First-principles data

Compound  Case  Functional  Largest H-Nb-N angle [degrees]
gaseous Nb(NtBu)H3⁻  doublet, anion of: (tert-butylimido)trihydridoniobium  ωB97X-D3(BJ)  116